First-principles data

According to GAM, Hf3TeSe5 (space group P31m, #157) has a hole effective mass (harmonic mean over directions) of 0.255 m0.